chalcopyrite BCuS$_2$; r2SCAN meta-GGA; explicit (electron-phonon) part of the temperature derivative of the energy gap at room temperature: -0.14 meV/K; zero-point vibrational correction to the bandgap without lattice expansion: -93 meV; electron-phonon renormalization of the band gap at room temperature (fixed lattice): -111 meV
Li2O (space group Fm-3m); r2SCAN meta-GGA; thermal expansion contribution to the band gap temperature coefficient at room temperature: -0.15 meV/K; implicit (lattice dilation) part of the zero-point bandgap correction: -56 meV; implicit (lattice dilation) shift of E$_g$ at room temperature from its static-lattice value: -77 meV
diindium trisulfide (In$_2$S$_3$) (space group Cc, monoclinic); r2SCAN meta-GGA; explicit (electron-phonon) part of the temperature derivative of the energy gap at room temperature: -0.85 meV/K; zero-point vibrational correction to the bandgap without lattice expansion: -141 meV; electron-phonon renormalization of the band gap at room temperature (fixed lattice): -328 meV
2-manganese tetraphosphide (space group P$\bar{1}$, triclinic); r2SCAN meta-GGA; explicit (electron-phonon) part of the temperature derivative of the energy gap at room temperature: -0.21 meV/K; zero-point vibrational correction to the bandgap without lattice expansion: -72 meV; electron-phonon renormalization of the band gap at room temperature (fixed lattice): -103 meV
Cd4TeSe3 (space group P-43m); r2SCAN meta-GGA; temperature coefficient of the band gap at room temperature: -0.30 meV/K; band gap ZPR: -51 meV; band gap renormalization at room temperature: -119 meV; thermal shift of the energy gap on going from 0 to 300 K: -68 meV; average electronic dielectric constant: 6.90
calcium scandium oxide (CaSc$_2$O$_4$) (space group Pnma, orthorhombic); r2SCAN meta-GGA; thermal expansion contribution to the band gap temperature coefficient at room temperature: 0.00 meV/K; implicit (lattice dilation) part of the zero-point bandgap correction: 0.00 meV; implicit (lattice dilation) shift of E$_g$ at room temperature from its static-lattice value: 0.00 meV
Al$_2$BrITe$_2$ (space group Cm, monoclinic); r2SCAN meta-GGA; explicit (electron-phonon) part of the temperature derivative of the energy gap at room temperature: -0.56 meV/K; zero-point vibrational correction to the bandgap without lattice expansion: -100 meV; electron-phonon renormalization of the band gap at room temperature (fixed lattice): -230 meV
BiInSe$_2$ (space group R3m, rhombohedral); r2SCAN meta-GGA; explicit (electron-phonon) part of the temperature derivative of the energy gap at room temperature: -0.21 meV/K; zero-point vibrational correction to the bandgap without lattice expansion: -32 meV; electron-phonon renormalization of the band gap at room temperature (fixed lattice): -83 meV
BeGeAs2 (space group I-42d); r2SCAN meta-GGA; thermal expansion contribution to the band gap temperature coefficient at room temperature: 0.02 meV/K; implicit (lattice dilation) part of the zero-point bandgap correction: 9 meV; implicit (lattice dilation) shift of E$_g$ at room temperature from its static-lattice value: 13 meV
2H-tungsten(IV) selenide (space group P6$_3$/mmc, hexagonal); r2SCAN meta-GGA; explicit (electron-phonon) part of the temperature derivative of the energy gap at room temperature: -0.18 meV/K; zero-point vibrational correction to the bandgap without lattice expansion: -25 meV; electron-phonon renormalization of the band gap at room temperature (fixed lattice): -61 meV
wurtzite-stannite CdCu$_2$Se$_4$Si; r2SCAN meta-GGA; explicit (electron-phonon) part of the temperature derivative of the energy gap at room temperature: -0.10 meV/K; zero-point vibrational correction to the bandgap without lattice expansion: -37 meV; electron-phonon renormalization of the band gap at room temperature (fixed lattice): -55 meV
HfO$_8$Zr$_3$ (space group I$\bar{4}$2m, tetragonal); r2SCAN meta-GGA; temperature coefficient of the band gap at room temperature: -0.65 meV/K; band gap ZPR: -547 meV; band gap renormalization at room temperature: -649 meV; thermal shift of the energy gap on going from 0 to 300 K: -102 meV; average electronic dielectric constant: 5.00
CdCu$_2$S$_3$SiTe (space group Cm, monoclinic); r2SCAN meta-GGA; temperature coefficient of the band gap at room temperature: -0.42 meV/K; band gap ZPR: -87 meV; band gap renormalization at room temperature: -172 meV; thermal shift of the energy gap on going from 0 to 300 K: -85 meV; average electronic dielectric constant: 7.70
BaO$_8$P$_2$Si (space group C2/m, monoclinic); r2SCAN meta-GGA; explicit (electron-phonon) part of the temperature derivative of the energy gap at room temperature: -0.83 meV/K; zero-point vibrational correction to the bandgap without lattice expansion: -632 meV; electron-phonon renormalization of the band gap at room temperature (fixed lattice): -779 meV
InGaO3 (space group R-3); r2SCAN meta-GGA; thermal expansion contribution to the band gap temperature coefficient at room temperature: -0.21 meV/K; implicit (lattice dilation) part of the zero-point bandgap correction: -67 meV; implicit (lattice dilation) shift of E$_g$ at room temperature from its static-lattice value: -101 meV
RhSbSe (space group P2$_1$3, cubic); r2SCAN meta-GGA; thermal expansion contribution to the band gap temperature coefficient at room temperature: -0.03 meV/K; implicit (lattice dilation) part of the zero-point bandgap correction: -5 meV; implicit (lattice dilation) shift of E$_g$ at room temperature from its static-lattice value: -11 meV
zinc-blende ZnSe; r2SCAN meta-GGA; thermal expansion contribution to the band gap temperature coefficient at room temperature: -0.09 meV/K; implicit (lattice dilation) part of the zero-point bandgap correction: -18 meV; implicit (lattice dilation) shift of E$_g$ at room temperature from its static-lattice value: -33 meV
zinc hydroxide phosphate (Zn$_2$(PO$_4$)(OH)) (space group P$\bar{1}$, triclinic); r2SCAN meta-GGA; explicit (electron-phonon) part of the temperature derivative of the energy gap at room temperature: -0.83 meV/K; zero-point vibrational correction to the bandgap without lattice expansion: -557 meV; electron-phonon renormalization of the band gap at room temperature (fixed lattice): -703 meV
beta-plumbous oxide; r2SCAN meta-GGA; explicit (electron-phonon) part of the temperature derivative of the energy gap at room temperature: -0.60 meV/K; zero-point vibrational correction to the bandgap without lattice expansion: -283 meV; electron-phonon renormalization of the band gap at room temperature (fixed lattice): -398 meV
AlInN$_2$ (space group Pna2$_1$, orthorhombic); r2SCAN meta-GGA; temperature coefficient of the band gap at room temperature: -0.39 meV/K; band gap ZPR: -243 meV; band gap renormalization at room temperature: -304 meV; thermal shift of the energy gap on going from 0 to 300 K: -61 meV; average electronic dielectric constant: 5.50
AlGa$_3$P$_4$ (space group P$\bar{4}$3m, cubic); r2SCAN meta-GGA; temperature coefficient of the band gap at room temperature: -0.30 meV/K; band gap ZPR: -68 meV; band gap renormalization at room temperature: -126 meV; thermal shift of the energy gap on going from 0 to 300 K: -58 meV; average electronic dielectric constant: 8.80
cubic trihafnium tetranitride; r2SCAN meta-GGA; temperature coefficient of the band gap at room temperature: 0.00 meV/K; band gap ZPR: -106 meV; band gap renormalization at room temperature: -97 meV; thermal shift of the energy gap on going from 0 to 300 K: 9 meV; average electronic dielectric constant: 10.10
chalcopyrite cadmium tin diphosphide (space group I$\bar{4}$2d, tetragonal); r2SCAN meta-GGA; temperature coefficient of the band gap at room temperature: -0.30 meV/K; band gap ZPR: -62 meV; band gap renormalization at room temperature: -120 meV; thermal shift of the energy gap on going from 0 to 300 K: -58 meV; average electronic dielectric constant: 10.60; vs measured: electronic permittivity 10 (chalcopyrite, 300 K, unpolarized, infrared)
La3CuSiSe7 (space group P63); r2SCAN meta-GGA; thermal expansion contribution to the band gap temperature coefficient at room temperature: 0.03 meV/K; implicit (lattice dilation) part of the zero-point bandgap correction: 3 meV; implicit (lattice dilation) shift of E$_g$ at room temperature from its static-lattice value: 11 meV